At the harmonic transition-state theory on optB88-vdW//rev-vdW-DF2 level, side-chain bond scission in cyclo[C(C(CH3)2)CHCHC(CH3)(O)CHCH]* to form cyclo[C(C(CH2)(CH3))CHCHC(CH3)(O)CHCH]* and H* on Ru(10-11) (remark: the same calculation in rev-vdW-DF2 missed its lab check on barriers) shows a log10 of the forward rate constant in s⁻¹ at 200 °C of 9.1, a log10 of the forward rate constant in s⁻¹ at 300 °C of 9.8, a log10 of the forward rate constant in s⁻¹ at 400 °C of 10.3 and a log10(k_rev/s⁻¹) at 300 °C, per site at unit coverages of 5.1.
According to harmonic transition-state theory on r²SCAN+rVV10//rev-vdW-DF2, *CH2NH2 → *CH2NH + *H on the Al/Ir-terminated IrAl(110) facet (remark: the same calculation in rev-vdW-DF2 missed its lab check on barriers) has a log10 of the forward rate constant in s⁻¹ at 200 °C of 4.2, a log10 of the forward rate constant in s⁻¹ at 300 °C of 5.7, a log10 of the forward rate constant in s⁻¹ at 400 °C of 6.8 and a log10(k_rev/s⁻¹) at 300 °C, per site at unit coverages of 1.9.
At the harmonic transition-state theory on r²SCAN+rVV10//rev-vdW-DF2 level, surface decomposition of CH2C(CH)C(CH2)CH2* to CH2C(C)C(CH2)CH2* + H* on the Al termination of RuAl(100) (remark: the same calculation in rev-vdW-DF2 missed its lab check on barriers) shows a log10 of the forward rate constant in s⁻¹ at 200 °C of 2.6, a log10 of the forward rate constant in s⁻¹ at 300 °C of 4.5, a log10 of the forward rate constant in s⁻¹ at 400 °C of 5.9 and a log10(k_rev/s⁻¹) at 300 °C, per site at unit coverages of 8.4.
At the harmonic transition-state theory on RPBE//rev-vdW-DF2 level, *COH → *CO + *H on the Co/Si-terminated CoSi(100) facet (remark: the saddle has no imaginary mode on a rigid slab; the saddle is mainly another motion than the bond's breaking) shows a log10 of the forward rate constant in s⁻¹ at 200 °C of 10.8, a log10 of the forward rate constant in s⁻¹ at 300 °C of 11.1, a log10 of the forward rate constant in s⁻¹ at 400 °C of 11.3 and a log10(k_rev/s⁻¹) at 300 °C, per site at unit coverages of -6.1.
According to harmonic transition-state theory on rev-vdW-DF2, AlI3(a) → AlI2(a) + I(a) on the Cu(111) facet (remark: this method missed its lab check on barriers; it probably has a faster way to split) has a log10 of the forward rate constant in s⁻¹ at 200 °C of 11.6, a log10 of the forward rate constant in s⁻¹ at 300 °C of 11.7, a log10 of the forward rate constant in s⁻¹ at 400 °C of 11.8, a log10(k_rev/s⁻¹) at 300 °C, per site at unit coverages of 12.0 and a log10 of the reactive sticking coefficient at 300 °C of 0.0.
At the harmonic transition-state theory on optB88-vdW//rev-vdW-DF2 level, the reaction Ti(CH3)2(Cp)* → Ti(CH3)2* + (Cp)* on Si-terminated C54-TiSi2(111) (remark: the same calculation in rev-vdW-DF2 missed its lab check on barriers; the path may rise further; only an estimate, as no saddle converged) shows a log10 of the forward rate constant in s⁻¹ at 200 °C of 1.0, a log10 of the forward rate constant in s⁻¹ at 300 °C of 3.0 and a log10 of the forward rate constant in s⁻¹ at 400 °C of 4.4.
According to harmonic transition-state theory on r²SCAN+rVV10//rev-vdW-DF2, C-H bond scission in adsorbed CH to give C* + H* on Al/Co-terminated CoAl(110) (remark: the same calculation in rev-vdW-DF2 missed its lab check on barriers; the slab's lower magnetic state isn't used) has a log10 of the forward rate constant in s⁻¹ at 200 °C of 4.9, a log10 of the forward rate constant in s⁻¹ at 300 °C of 6.3 and a log10 of the forward rate constant in s⁻¹ at 400 °C of 7.3.
At the harmonic transition-state theory on RPBE//rev-vdW-DF2 level, the dissociation step Rh(CO)4(ad) → Rh(CO)3(ad) + CO(ad) on Rh(111) precovered with 4.0 × 10¹⁴ CO/cm² (surface cell area 1.01 nm²) (remark: a ligand is bound by another atom than usual) shows a log10 of the forward rate constant in s⁻¹ at 200 °C of 13.0, a log10 of the forward rate constant in s⁻¹ at 300 °C of 13.1 and a log10 of the forward rate constant in s⁻¹ at 400 °C of 13.1.
At the harmonic transition-state theory on rev-vdW-DF2 level, the reaction H2O* + O* → 2 OH* on Ru/Si-terminated CsCl-type RuSi(110) (remark: this method missed its lab check on barriers) shows a base-10 logarithm of the per-site forward rate constant in s⁻¹ at 200 °C and unit coverages of 9.2, a base-10 logarithm of the per-site forward rate constant in s⁻¹ at 300 °C and unit coverages of 9.5, a base-10 logarithm of the per-site forward rate constant in s⁻¹ at 400 °C and unit coverages of 9.8 and a log10(k_rev/s⁻¹) at 300 °C, per site at unit coverages of 8.1.
According to harmonic transition-state theory on RPBE//rev-vdW-DF2, the reaction Mo(CH2CHCH2)Cp(CO)2* → Mo(CH2CHCH2)Cp(CO)* + CO* on Mo(110) precovered with 1.7 (Cp) per nm² (1.75 nm² cell) (remark: an adsorbed state may be short-lived; may be too fast, as any rise to the separated fragments isn't counted) has a log10 of the forward rate constant in s⁻¹ at 200 °C of 7.6, a log10 of the forward rate constant in s⁻¹ at 300 °C of 8.5 and a log10 of the forward rate constant in s⁻¹ at 400 °C of 9.1.
According to harmonic transition-state theory on optB88-vdW//rev-vdW-DF2, cyclo[C(CH3)CH2CH2CH2CH2]* + * → cyclo[C(CH3)CH2CH2CH2CH]* + H* on Al3Sc(111) (Al/Sc-terminated) (remark: the same calculation in rev-vdW-DF2 missed its lab check on barriers) has a log10 of the forward rate constant in s⁻¹ at 200 °C of 8.8, a log10 of the forward rate constant in s⁻¹ at 300 °C of 9.6, a log10 of the forward rate constant in s⁻¹ at 400 °C of 10.2 and a log10(k_rev/s⁻¹) at 300 °C, per site at unit coverages of 6.1.
At the harmonic transition-state theory on r²SCAN+rVV10//rev-vdW-DF2 level, the reaction NbCp(CO)4* → NbCp(CO)3* + CO* on Si-terminated NbSi2(10-12) (remark: the same calculation in rev-vdW-DF2 missed its lab check on barriers) shows a log10 of the forward rate constant in s⁻¹ at 200 °C of 8.8, a log10 of the forward rate constant in s⁻¹ at 300 °C of 9.6, a log10 of the forward rate constant in s⁻¹ at 400 °C of 10.1 and a log10 of the reactive sticking coefficient at 300 °C of 0.0.
According to harmonic transition-state theory on rev-vdW-DF2, the reaction Mo(Cp)* + H* → Mo* + CpH* on Mo/Si-terminated tetragonal MoSi2(110) (remark: this method missed its lab check on barriers; the saddle has no imaginary mode on a rigid slab; the saddle is only one stage's, and another may be higher; DFT didn't follow the whole path) has a base-10 logarithm of the per-site forward rate constant in s⁻¹ at 200 °C and unit coverages of -12.1, a base-10 logarithm of the per-site forward rate constant in s⁻¹ at 300 °C and unit coverages of -8.0, a base-10 logarithm of the per-site forward rate constant in s⁻¹ at 400 °C and unit coverages of -5.0 and a log10(k_rev/s⁻¹) at 300 °C, per site at unit coverages of 6.7.
According to harmonic transition-state theory on rev-vdW-DF2, CH2OH* → CH2* + OH* on Hf/N-terminated HfN(100) (remark: this method missed its lab check on barriers; the program warned about an electronic state) has a log10 of the forward rate constant in s⁻¹ at 200 °C of 8.8, a log10 of the forward rate constant in s⁻¹ at 300 °C of 9.6, a log10 of the forward rate constant in s⁻¹ at 400 °C of 10.2 and a log10(k_rev/s⁻¹) at 300 °C, per site at unit coverages of -1.7.
According to harmonic transition-state theory on optB88-vdW//rev-vdW-DF2, Mo(NH3)F2* dissociation to Mo(NH2)F2* and H* on the Mo/N termination of β-Mo2N(001) (remark: the same calculation in rev-vdW-DF2 missed its lab check on barriers) has a log10 of the forward rate constant in s⁻¹ at 200 °C of 2.6, a log10 of the forward rate constant in s⁻¹ at 300 °C of 4.3, a log10 of the forward rate constant in s⁻¹ at 400 °C of 5.5 and a log10(k_rev/s⁻¹) at 300 °C, per site at unit coverages of -0.4.
At the harmonic transition-state theory on RPBE//rev-vdW-DF2 level, *CH2CC → *CHCC + *H on the Al/Ni-terminated NiAl(110) facet shows a log10 of the forward rate constant in s⁻¹ at 200 °C of -0.1, a log10 of the forward rate constant in s⁻¹ at 300 °C of 2.2, a log10 of the forward rate constant in s⁻¹ at 400 °C of 3.9 and a log10(k_rev/s⁻¹) at 300 °C, per site at unit coverages of 5.8.
According to harmonic transition-state theory on RPBE//rev-vdW-DF2, surface decomposition of TaF5* to TaF4* + F* on the Si termination of TaSi2(10-12) (remark: the barrier may be too low, as DFT didn't follow the whole path) has a log10 of the forward rate constant in s⁻¹ at 200 °C of 5.0, a log10 of the forward rate constant in s⁻¹ at 300 °C of 6.2, a log10 of the forward rate constant in s⁻¹ at 400 °C of 7.1, a log10(k_rev/s⁻¹) at 300 °C, per site at unit coverages of 3.8 and a log10 of the reactive sticking coefficient at 300 °C of -10.9.
At the harmonic transition-state theory on rev-vdW-DF2 level, the reaction Ta((CH3)3CN)(NH3)* → Ta((CH3)3CNH)(NH2)* on N-terminated ε-TaN(10-11) (remark: this method missed its lab check on barriers; a much lower path may exist) shows a log10 of the forward rate constant in s⁻¹ at 200 °C of 0.1, a log10 of the forward rate constant in s⁻¹ at 300 °C of 2.3, a log10 of the forward rate constant in s⁻¹ at 400 °C of 3.8 and a log10(k_−1/s⁻¹), reverse step, T = 300 °C of -1.3.
At the harmonic transition-state theory on r²SCAN+rVV10//rev-vdW-DF2 level, SiHF(a) → SiH(a) + F(a) on the Ir(211) facet (remark: the same calculation in rev-vdW-DF2 missed its lab check on barriers) shows a log10 of the forward rate constant in s⁻¹ at 200 °C of 2.2, a log10 of the forward rate constant in s⁻¹ at 300 °C of 4.0, a log10 of the forward rate constant in s⁻¹ at 400 °C of 5.3 and a log10(k_rev/s⁻¹) at 300 °C, per site at unit coverages of 1.7.
According to harmonic transition-state theory on RPBE//rev-vdW-DF2, the reaction AlBr2Cl* → AlBrCl* + Br* on Al-terminated Al3Ta(110) has a log10 of the forward rate constant in s⁻¹ at 200 °C of 9.2, a log10 of the forward rate constant in s⁻¹ at 300 °C of 9.9, a log10 of the forward rate constant in s⁻¹ at 400 °C of 10.3, a log10(k_rev/s⁻¹) at 300 °C, per site at unit coverages of 11.4 and a log10 of the reactive sticking coefficient at 300 °C of 0.0.
According to harmonic transition-state theory on RPBE//rev-vdW-DF2, the reaction IrCl(CO)3* + Si* → Ir(CO)3* + SiCl* on Si-terminated IrSi(011) (axes b < a < c) has a base-10 logarithm of the per-site forward rate constant in s⁻¹ at 200 °C and unit coverages of 4.1, a base-10 logarithm of the per-site forward rate constant in s⁻¹ at 300 °C and unit coverages of 5.6, a base-10 logarithm of the per-site forward rate constant in s⁻¹ at 400 °C and unit coverages of 6.7 and a log10(k_rev/s⁻¹) at 300 °C, per site at unit coverages of 1.1.
According to harmonic transition-state theory on optB88-vdW//rev-vdW-DF2, the reaction WCl6* + Si* → WCl5* + SiCl* on the W(110) surface (remark: the same calculation in rev-vdW-DF2 missed its lab check on barriers; the path may rise further; only an estimate, as no saddle converged) has a base-10 logarithm of the per-site forward rate constant in s⁻¹ at 200 °C and unit coverages of 10.0, a base-10 logarithm of the per-site forward rate constant in s⁻¹ at 300 °C and unit coverages of 10.4, a base-10 logarithm of the per-site forward rate constant in s⁻¹ at 400 °C and unit coverages of 10.6 and a log10(k_rev/s⁻¹) at 300 °C, per site at unit coverages of -16.3.
At the harmonic transition-state theory on optB88-vdW//rev-vdW-DF2 level, the reaction TiCl* → Ti* + Cl* on Al-terminated Al3Ti(110) (remark: the same calculation in rev-vdW-DF2 missed its lab check on barriers) shows a log10 of the forward rate constant in s⁻¹ at 200 °C of 2.1, a log10 of the forward rate constant in s⁻¹ at 300 °C of 3.9, a log10 of the forward rate constant in s⁻¹ at 400 °C of 5.2 and a log10(k_rev/s⁻¹) at 300 °C, per site at unit coverages of 12.1.
According to harmonic transition-state theory on r²SCAN+rVV10//rev-vdW-DF2, AlH(CH3)2Cl* → AlH(CH3)Cl* + CH3* on Al/Rh-terminated RhAl(110) (remark: the same calculation in rev-vdW-DF2 missed its lab check on barriers; a bond is so stretched that an adsorbate may be little more than its pieces; only an estimate, as no saddle converged) has a log10 of the forward rate constant in s⁻¹ at 200 °C of 13.0, a log10 of the forward rate constant in s⁻¹ at 300 °C of 13.1 and a log10 of the forward rate constant in s⁻¹ at 400 °C of 13.0.
At the harmonic transition-state theory on RPBE//rev-vdW-DF2 level, SiHCl3(a) → SiHCl2(a) + Cl(a) on the Co(0001) facet (remark: it probably has a faster way to split; the saddle is mainly another motion than the bond's breaking; a reactant or product has no intact minimum; further bonds break past the saddle; the reactant is unbound in this method, so this means little) shows a log10 of the forward rate constant in s⁻¹ at 200 °C of 2.7, a log10 of the forward rate constant in s⁻¹ at 300 °C of 4.4 and a log10 of the forward rate constant in s⁻¹ at 400 °C of 5.6.
At the harmonic transition-state theory on r²SCAN+rVV10//rev-vdW-DF2 level, CH2CC(C)CHCHC(ads) → CH2CCCHCHC(ads) + C(ads) on mixed-terminated (Ni/Si) NiSi(111) (remark: the same calculation in rev-vdW-DF2 missed its lab check on barriers) shows a log10 of the forward rate constant in s⁻¹ at 200 °C of -3.2, a log10 of the forward rate constant in s⁻¹ at 300 °C of -0.4 and a log10 of the forward rate constant in s⁻¹ at 400 °C of 1.5.
According to harmonic transition-state theory on r²SCAN+rVV10//rev-vdW-DF2, surface decomposition of SiCl4* to SiCl3* + Cl* on the Si termination of CoSi2(111) (remark: the same calculation in rev-vdW-DF2 missed its lab check on barriers) has a log10 of the forward rate constant in s⁻¹ at 200 °C of 1.2, a log10 of the forward rate constant in s⁻¹ at 300 °C of 3.1, a log10 of the forward rate constant in s⁻¹ at 400 °C of 4.5, a log10(k_rev/s⁻¹) at 300 °C, per site at unit coverages of -5.6 and a log10 of the reactive sticking coefficient at 300 °C of -9.3.
At the harmonic transition-state theory on optB88-vdW//rev-vdW-DF2 level, the reaction Ti(N(CH3)2)2(HCl)NCl* → Ti(N(CH3)2)2NCl* + HCl* on N/Ti-terminated TiN(100) (remark: the same calculation in rev-vdW-DF2 missed its lab check on barriers; the barrier may be far too high, as the path may not begin at the reactant's lowest pose; a reactant or product has no intact minimum) shows a log10 of the forward rate constant in s⁻¹ at 200 °C of 5.5, a log10 of the forward rate constant in s⁻¹ at 300 °C of 7.0 and a log10 of the forward rate constant in s⁻¹ at 400 °C of 8.0.
At the harmonic transition-state theory on rev-vdW-DF2 level, the reaction PtF2* + H* → PtF* + HF* on Si-terminated PtSi(011) (axes b < a < c) (remark: this method missed its lab check on barriers; a lower minimum lies just before the saddle; only an estimate, as no saddle converged; further bonds break past the saddle) shows a base-10 logarithm of the per-site forward rate constant in s⁻¹ at 200 °C and unit coverages of 3.8, a base-10 logarithm of the per-site forward rate constant in s⁻¹ at 300 °C and unit coverages of 5.4 and a base-10 logarithm of the per-site forward rate constant in s⁻¹ at 400 °C and unit coverages of 6.5.
According to harmonic transition-state theory on RPBE//rev-vdW-DF2, SiF3I* ⟶ SiF2I* + F* at the Ni-terminated (100) facet of δ-phase Ni2Si (lattice constants b < a < c) (remark: DFT didn't follow the whole path) has a log10 of the forward rate constant in s⁻¹ at 200 °C of 1.9, a log10 of the forward rate constant in s⁻¹ at 300 °C of 3.7, a log10 of the forward rate constant in s⁻¹ at 400 °C of 5.0 and a log10 of the reactive sticking coefficient at 300 °C of -12.2.
According to harmonic transition-state theory on r²SCAN+rVV10//rev-vdW-DF2, *C2H5 → *CH3CH + *H on the Si/Ti-terminated Ti5Si3(0001) facet (remark: the same calculation in rev-vdW-DF2 missed its lab check on barriers; run without spin, with rev-vdW-DF2's change with spin added; the program warned about an electronic state; the barrier may be too low, as DFT didn't follow the whole path) has a log10 of the forward rate constant in s⁻¹ at 200 °C of 3.4, a log10 of the forward rate constant in s⁻¹ at 300 °C of 5.1, a log10 of the forward rate constant in s⁻¹ at 400 °C of 6.4 and a log10(k_rev/s⁻¹) at 300 °C, per site at unit coverages of -2.7.
According to harmonic transition-state theory on optB88-vdW//rev-vdW-DF2, the reaction cyclo[CH2CH2CHCHCH]* → CpH* + H* on Al-terminated γ-TiAl(110) (remark: the same calculation in rev-vdW-DF2 missed its lab check on barriers) has a log10 of the forward rate constant in s⁻¹ at 200 °C of 4.2, a log10 of the forward rate constant in s⁻¹ at 300 °C of 5.8, a log10 of the forward rate constant in s⁻¹ at 400 °C of 6.9 and a log10(k_rev/s⁻¹) at 300 °C, per site at unit coverages of 4.9.